Calculated properties

| compound | symmetry | system | method | remark | total magnetic moment per atom [Bohr magnetons per atom] |
|---|---|---|---|---|---|
| VO<sub>2</sub> | - | two-dimensional structure | PW91 | doubtful | 0.33 |
| Bi2FeAlO6 | P4/mmm | - | revPBE | doubtful | 0.25 |